Calculated properties

We ran r²SCAN with half a core hole on an O atom (neighbours Zn at 1.93 Å (which has 4 O), In at 2.06 Å (5 O), In at 2.13 Å (6 O)) in a-InGaZnO4 obtained at a quenching rate of 270 K ps⁻¹ (quenched, defect-free, sample ID 6, 1 eV broadening applied, energy calibrant: measured ZnO peak) (remark: such values missed their lab check; a learned potential made the glass) and found that its onset of the O K-edge absorption (where the cross-section reaches 0.25 Mb) is 530.99 eV, its centroid of the O K-edge absorption (over 528 to 548 eV) is 538.64 eV, its peak energy of the O K-edge absorption (1st of 3 peaks) is 533.4 eV, its peak energy of the O K-edge absorption (2nd of 3 peaks) is 537.9 eV and its peak energy of the O K-edge absorption (3rd of 3 peaks) is 543.7 eV.
We ran LAK with a full core hole on r²SCAN geometries on an O atom (neighbours Ga at 1.85 Å (which has 5 O), Ga at 1.90 Å (3 O), Zn at 1.97 Å (5 O); 3.24 Å from the defect) at an O vacancy (charge 0; the missing O was bonded to 3 Ga; nearest metals Ga at 1.5 Å, Ga at 1.7 Å, Ga at 2.9 Å, Ga at 3.0 Å and Zn at 3.5 Å) in amorphous Ga-Zn oxide (Ga:Zn = 5:1) (1 eV broadening, energy scale calibrated to ZnO's measured peak) (remark: such values missed their lab check; a learned potential made the glass) and found that its onset of the O K-edge absorption (where the cross-section reaches 0.25 Mb) is 532.28 eV, its centroid of the O K-edge absorption (over 528 to 548 eV) is 538.82 eV, its peak energy of the O K-edge absorption (1st of 3 peaks) is 534.5 eV, its peak energy of the O K-edge absorption (2nd of 3 peaks) is 538.7 eV and its peak energy of the O K-edge absorption (3rd of 3 peaks) is 546.8 eV.